Simulation summary

- In3Al3SiS8 [P-1, no. 2]: r²SCAN+rVV10 formation energy -0.9 eV per atom
- Ti6TaPd9 [P4mm, no. 99]: DFT-r2SCAN formation energy -0.6 eV per atom
- Li3Ta3O8 [R-3m, no. 166]: DFT-r2SCAN formation energy -2.7 eV per atom
- olivine-type Cd2GeO4 [Pnma, no. 62]: DFT-HSE06 formation energy -1.4 eV per atom
- Ba2CoSbO6 [C2/m, no. 12]: r²SCAN+U formation energy -2.3 eV per atom
- ordered CaSn1.5Ge0.5P2 [R-3m, no. 166]: DFT-r2SCAN formation energy -0.6 eV per atom
- Na4RuIr3Ge4 [Pm, no. 6]: DFT-r2SCAN formation energy -0.3 eV per atom
- RbBa2Sr2BiCu2O8 [P-1, no. 2]: DFT-r2SCAN formation energy -2.0 eV per atom